When monoclinic AuOBr (P2₁/c, #14) is calculated with r2SCAN+rVV10, the density is 8.04 g/cm³, the energy above competing phases is 34 meV/atom and the cohesive energy is 2.85 eV/atom.
When cubic YB₆ (Pm3̄m, #221) is calculated with r2SCAN, the density is 3.73 g/cm³, the energy above competing phases is 16 meV/atom and the states at Fermi level is 0.11 per eV per atom. As measured, it has a density of 3.72 g/cm³ (cubic, theoretical density).